{"compound": "cubic Ag", "space_group": "Im-3m", "method": "DFT (LDA)", "remark": "doubtful", "energy relative to the fcc structure [meV/atom]": 33.44}